{"compound": "SiI3N(C(CH3)(NCH3))(CH3) adsorbed on Co/Si-terminated CoSi2(110)", "method": "r2SCAN+rVV10//rev-vdW-DF2", "remark": "the same calculation in rev-vdW-DF2 missed its lab check on binding energies; a lower, chelated state may have been missed; some starts fell apart, so it may be short-lived", "harmonic-oscillator adsorption free energy at 10 Pa, 200 °C [eV]": 0.44, "harmonic-oscillator adsorption free energy at 10 Pa, 300 °C [eV]": 0.79, "harmonic-oscillator adsorption free energy at 10 Pa, 400 °C [eV]": 1.14}
{"compound": "CH3C(CH2)CH3 adsorbed on Al/Cu-terminated η2-CuAl(001) (axes b < c < a)", "method": "optB88-vdW//rev-vdW-DF2", "remark": "the same calculation in rev-vdW-DF2 missed its lab check on binding energies", "harmonic-oscillator adsorption free energy at 10 Pa, 200 °C [eV]": 0.06, "harmonic-oscillator adsorption free energy at 10 Pa, 300 °C [eV]": 0.33, "harmonic-oscillator adsorption free energy at 10 Pa, 400 °C [eV]": 0.60}
{"compound": "cyclo-C(CH2CH3)CH2CH2CH2CH/RuAl(110) (Al/Ru termination)", "method": "rev-vdW-DF2", "remark": "this method missed its lab check on binding energies", "harmonic-oscillator adsorption free energy at 10 Pa, 200 °C [eV]": -0.08, "harmonic-oscillator adsorption free energy at 10 Pa, 300 °C [eV]": 0.21, "harmonic-oscillator adsorption free energy at 10 Pa, 400 °C [eV]": 0.49}
{"compound": "cyclo-CH2CH2CH2CH2CH2CH2/Ti5Si3(0001) (Si/Ti termination)", "method": "r2SCAN+rVV10//rev-vdW-DF2", "remark": "the same calculation in rev-vdW-DF2 missed its lab check on binding energies; run without spin, with rev-vdW-DF2's change with spin added; the program warned about an electronic state", "harmonic-oscillator adsorption free energy at 10 Pa, 200 °C [eV]": 0.39, "harmonic-oscillator adsorption free energy at 10 Pa, 300 °C [eV]": 0.62, "harmonic-oscillator adsorption free energy at 10 Pa, 400 °C [eV]": 0.84}
{"compound": "CH3OH adsorbate on Al/Cu-terminated θ-phase CuAl2(101)", "method": "r2SCAN+rVV10//rev-vdW-DF2", "remark": "the same calculation in rev-vdW-DF2 missed its lab check on binding energies", "harmonic-oscillator adsorption free energy at 10 Pa, 200 °C [eV]": 0.34, "harmonic-oscillator adsorption free energy at 10 Pa, 300 °C [eV]": 0.57, "harmonic-oscillator adsorption free energy at 10 Pa, 400 °C [eV]": 0.80}
{"compound": "BHF2 adsorbed on Rh(100)", "method": "r2SCAN+rVV10//rev-vdW-DF2", "remark": "the same calculation in rev-vdW-DF2 missed its lab check on binding energies; some starts fell apart, so it may be short-lived", "harmonic-oscillator adsorption free energy at 10 Pa, 200 °C [eV]": 0.86, "harmonic-oscillator adsorption free energy at 10 Pa, 300 °C [eV]": 1.06, "harmonic-oscillator adsorption free energy at 10 Pa, 400 °C [eV]": 1.25}
{"compound": "AlH2F on the Al-terminated (10-11) surface of Ni2Al3", "method": "optB88-vdW//rev-vdW-DF2", "remark": "the same calculation in rev-vdW-DF2 missed its lab check on binding energies", "harmonic-oscillator adsorption free energy at 10 Pa, 200 °C [eV]": -1.05, "harmonic-oscillator adsorption free energy at 10 Pa, 300 °C [eV]": -0.79, "harmonic-oscillator adsorption free energy at 10 Pa, 400 °C [eV]": -0.54}
{"compound": "cyclo[C(CHCH3)CHCHCHCH] adsorbed on Al-terminated NiAl(100)", "method": "r2SCAN+rVV10//rev-vdW-DF2", "remark": "the same calculation in rev-vdW-DF2 missed its lab check on binding energies", "harmonic-oscillator adsorption free energy at 10 Pa, 200 °C [eV]": -2.24, "harmonic-oscillator adsorption free energy at 10 Pa, 300 °C [eV]": -1.95, "harmonic-oscillator adsorption free energy at 10 Pa, 400 °C [eV]": -1.65}
{"compound": "CH3NCH2 adsorbed on Al-terminated D023-ZrAl3(110)", "method": "rev-vdW-DF2", "remark": "this method missed its lab check on binding energies", "harmonic-oscillator adsorption free energy at 10 Pa, 200 °C [eV]": -0.22, "harmonic-oscillator adsorption free energy at 10 Pa, 300 °C [eV]": 0.06, "harmonic-oscillator adsorption free energy at 10 Pa, 400 °C [eV]": 0.33}
{"compound": "CpH on Ir(100)", "method": "r2SCAN+rVV10//rev-vdW-DF2", "remark": "the same calculation in rev-vdW-DF2 missed its lab check on binding energies", "harmonic-oscillator adsorption free energy at 10 Pa, 200 °C [eV]": -2.02, "harmonic-oscillator adsorption free energy at 10 Pa, 300 °C [eV]": -1.72, "harmonic-oscillator adsorption free energy at 10 Pa, 400 °C [eV]": -1.43}
{"compound": "SiBr3CH3 adsorbed at the Si-terminated ZrSi2(021) surface, indexed with c < a < b", "method": "r2SCAN+rVV10//rev-vdW-DF2", "remark": "the same calculation in rev-vdW-DF2 missed its lab check on binding energies", "harmonic-oscillator adsorption free energy at 10 Pa, 200 °C [eV]": 0.78, "harmonic-oscillator adsorption free energy at 10 Pa, 300 °C [eV]": 1.04, "harmonic-oscillator adsorption free energy at 10 Pa, 400 °C [eV]": 1.29}
{"compound": "O2 adsorbed on Si/Ti-terminated C54-TiSi2(131) (axes a < b < c)", "method": "rev-vdW-DF2", "remark": "this method missed its lab check on binding energies; some starts fell apart, so it may be short-lived", "harmonic-oscillator adsorption free energy at 10 Pa, 200 °C [eV]": -1.97, "harmonic-oscillator adsorption free energy at 10 Pa, 300 °C [eV]": -1.72, "harmonic-oscillator adsorption free energy at 10 Pa, 400 °C [eV]": -1.48}